{"formula": "SrBiMnFeO6", "sg": "R3", "case": "at 300 K", "xc": "r2SCAN+U", "frequency below which phonons contribute 50% of κL [1/cm]": 47, "frequency below which phonons contribute 90% of κL [1/cm]": 227}
{"formula": "Ba6ZrS8", "sg": "Fm-3m", "case": "at 600 K", "xc": "r2SCAN+rVV10", "frequency below which phonons contribute 50% of κL [1/cm]": 29, "frequency below which phonons contribute 90% of κL [1/cm]": 85}
{"formula": "BaEu2PdO5", "sg": "P4/mbm", "case": "at 300 K", "xc": "r2SCAN", "frequency below which phonons contribute 50% of κL [1/cm]": 57, "frequency below which phonons contribute 90% of κL [1/cm]": 249}
{"formula": "Bi12NbO20", "sg": "I23", "case": "at 300 K", "xc": "r2SCAN", "frequency below which phonons contribute 50% of κL [1/cm]": 27, "frequency below which phonons contribute 90% of κL [1/cm]": 118}
{"formula": "CaLaPS", "sg": "R3m", "case": "at 300 K", "xc": "r2SCAN+rVV10", "frequency below which phonons contribute 50% of κL [1/cm]": 69, "frequency below which phonons contribute 90% of κL [1/cm]": 159}
{"formula": "AgZn2AlS4", "sg": "I-42m", "case": "at 300 K", "xc": "r2SCAN", "frequency below which phonons contribute 50% of κL [1/cm]": 31, "frequency below which phonons contribute 90% of κL [1/cm]": 104}
{"formula": "La5Mo2O12", "sg": "P1", "case": "at 300 K", "xc": "r2SCAN+U", "frequency below which phonons contribute 50% of κL [1/cm]": 51, "frequency below which phonons contribute 90% of κL [1/cm]": 125}
{"formula": "hexagonal chromium disilicide", "case": "at 600 K", "xc": "r2SCAN", "frequency below which phonons contribute 50% of κL [1/cm]": 175, "frequency below which phonons contribute 90% of κL [1/cm]": 344}
{"formula": "CuPtWO6", "sg": "Pc", "case": "at 600 K", "xc": "r2SCAN", "frequency below which phonons contribute 50% of κL [1/cm]": 64, "frequency below which phonons contribute 90% of κL [1/cm]": 176}
{"formula": "Co2FeO4", "sg": "Imma", "case": "at 600 K", "xc": "r2SCAN+U", "frequency below which phonons contribute 50% of κL [1/cm]": 75, "frequency below which phonons contribute 90% of κL [1/cm]": 208}
{"formula": "Ga2Al2Sb2O9", "sg": "Pbam", "case": "at 300 K", "xc": "r2SCAN", "frequency below which phonons contribute 50% of κL [1/cm]": 48, "frequency below which phonons contribute 90% of κL [1/cm]": 354}
{"formula": "kyawthuite (bismuth antimonate)", "case": "at 600 K", "xc": "r2SCAN", "frequency below which phonons contribute 50% of κL [1/cm]": 53, "frequency below which phonons contribute 90% of κL [1/cm]": 377}